Computed values

r2SCAN meta-GGA gives the Mn1 Sb1 Ti1 (010) surface in Pnma, No. 62 (5.7 Å thick) (remark: doubtful) a magnetization M of 0.67 μB/atom.
DFT-LDA predicts that Fe1 Ga1 Rh1 Ru1 in F-43m, No. 216 has a magnetization M of 0.98 μB/atom.
rVV10 gives an ultrathin sheet of Ge1 S3 Sn1 in P2_1/c, No. 14 (2-layer stack) a direction-averaged hole mass mh (harmonic mean) of 0.697 m_e.
TM predicts that an ultrathin sheet of Pd1 Te8 Ti1 Zr2 in Pm, No. 6 (2-layer stack) has a work function φ of 4.76 eV.
r2SCAN meta-GGA predicts that Cl1 Hg8 I3 N4 in P-3m1, No. 164 (remark: doubtful: the cell and its end members may not have kept one structure) has a mixing energy relative to Hg2NCl and Hg2NI in the P63/mmc structure of 1.987 meV per atom.
DFT-LDA predicts that Heusler NbRu2Al has a near-Fermi-level density of states (DOS, window half-width ≈ 0.4 eV) of 0.130 states/eV per atom.
MS-PBEl gives a neutral Se-on-Sb antisite in In3SbSe2 in I4/mmm (30-atom cell) a near-Fermi-level density of states (DOS, window half-width ≈ 0.4 eV) of 0.314 states/eV per atom.
r2SCAN meta-GGA predicts that Al1 Nb1 Ni4 in F-43m, No. 216 has a near-Fermi-level density of states (DOS, window half-width ≈ 0.4 eV) of 0.862 states/eV per atom.
SOGGA gives neutral Pd on the Sn site (Pd(Sn)) in a sheet of Pd5 Sn1 Te2 (simulation box of 32 atoms) a work function φ of 4.38 eV.
r²SCAN+rVV10+SOC gives an ultrathin sheet of In1 Sb1 Te3 in Pnma, No. 62 (2-layer stack) a CBM depth below vacuum of 4.45 eV.
r²SCAN+rVV10 gives S4 Sc1 Tl5 in C2/m, No. 12 a direction-averaged hole mass mh (harmonic mean) of 0.461 m_e.
OFR2 predicts that Cs2AgAuCl2F4 in Fmmm has an average electron effective mass of 0.53 m_e.